Simulation summary

When orthorhombic Mo$_2$RhCo (Pmmm) ([001] axis strained uniaxially by +3.6%) is calculated with rev-vdW-DF2, the density of states N(E) averaged over approximately E$_F$ ± 0.2 eV is 0.722 states/eV per atom and the mean magnitude of the group velocity on the Fermi surface is 4.047 10⁵ m/s.